Computed values

Formula  Space group  Functional  Result
BiPb2Te3I  R3m, rhombohedral  r2SCAN+rVV10  density 7.34 g/cm³; cohesive energy 2.94 eV/atom
Bi5La3O8I4Cl4  P4mm, tetragonal  r2SCAN+rVV10  density 7.09 g/cm³; energy above competing phases 10 meV/atom; cohesive energy 4.55 eV/atom
Zn2CdHg5S8  P-42m, tetragonal  r2SCAN meta-GGA  density 6.46 g/cm³; energy above competing phases 27 meV/atom; cohesive energy 2.34 eV/atom
W3V2O14  R-3m, rhombohedral  r2SCAN+D4  density 5.53 g/cm³; energy above competing phases 50 meV/atom
Au2Pt10Zr3  P3m1, trigonal  DFT (PBEsol)  density 18.06 g/cm³; states at Fermi level 0.25 per eV per atom
Chevrel-phase Mo6PrS8  -  r2SCAN meta-GGA  density 5.77 g/cm³; energy above competing phases -52 meV/atom; states at Fermi level 0.40 per eV per atom
Zr2Ti3N6  C2/m  DFT (PBEsol)  density 5.63 g/cm³; energy above competing phases 53 meV/atom; states at Fermi level 0.21 per eV per atom
Sc2Cr3O12  Fmm2  r2SCAN+rVV10  density 3.24 g/cm³; cohesive energy 5.55 eV/atom
Ba8As2S5  I4/mmm  r2SCAN+rVV10  density 4.27 g/cm³; energy above competing phases 127 meV/atom; cohesive energy 4.58 eV/atom; states at Fermi level 0.22 per eV per atom
Hg2GeSiAs4  I-4, tetragonal  r2SCAN+rVV10  density 6.81 g/cm³; energy above competing phases 43 meV/atom; cohesive energy 2.84 eV/atom
FeCoP  P-62m  r2SCAN meta-GGA  density 7.50 g/cm³; energy above competing phases 15 meV/atom; cohesive energy 4.68 eV/atom; states at Fermi level 0.46 per eV per atom
Ag16Cd8Ge7RuS32  P1, triclinic  r2SCANh  density 4.81 g/cm³; energy above competing phases 34 meV/atom
AlOsTi2  Fm-3m, cubic  r2SCAN meta-GGA  density 8.59 g/cm³; energy above competing phases 113 meV/atom; cohesive energy 5.78 eV/atom; states at Fermi level 0.99 per eV per atom
Mo5Ta5S2  Immm, orthorhombic  r2SCAN+rVV10  density 11.29 g/cm³; energy above competing phases 218 meV/atom; cohesive energy 6.76 eV/atom; states at Fermi level 0.57 per eV per atom
MgK4S3  P-1, triclinic  r2SCAN+rVV10  density 2.14 g/cm³; energy above competing phases 32 meV/atom; cohesive energy 3.26 eV/atom
ZnCuTeI  R3m, rhombohedral  r2SCAN+rVV10  density 5.76 g/cm³; energy above competing phases 66 meV/atom; cohesive energy 2.79 eV/atom